Q: What does r2SCAN give for the 193Ir Mössbauer spectrum of Ca2IrAu (P4/mmm)?
A: The quadrupole splitting (Ir) is 2.10 mm/s, the field gradient Vzz (Ir) is 13.6 ×10²¹ V/m² and the field gradient's asymmetry (Ir) is 0.00.

Task: estimate the DD-RSH-CAM result for the H_i defect in cubic Sr6TiO8 (Fm-3m) (remark: further charges may be stable).
Answer: transition level above valence band (+1/-1) 4.83 eV and transition level below conduction band (+1/-1) 1.41 eV

Task: estimate the HSE06 with spin–orbit coupling result for orthorhombic zirconium diarsenide (Pnma).
Answer: undoped Seebeck coefficient (900 K) -6 μV/K

Q: What does r2SCAN with spin–orbit coupling give for hexagonal Cr4ZnC2As (P-6m2)?
A: The orbital moments (spins along c, As) is 0.005 μB.